First-principles data

NiAl (nickel monoaluminide) (space group Pm$\bar{3}$m, cubic), random substitution of aluminum by zinc, 25.0 defects per 100 lattice sites, i.e. 50% of the Al sublattice by PBEsol → typical distance from Al to the nearest Al 2.86 Å, typical distance from Al to the nearest Zn 2.84 Å, typical distance from Al to the nearest Ni 2.45 Å, typical distance from Zn to the nearest Zn 2.83 Å, typical distance from Zn to the nearest Ni 2.47 Å, typical distance from Ni to the nearest Ni 2.82 Å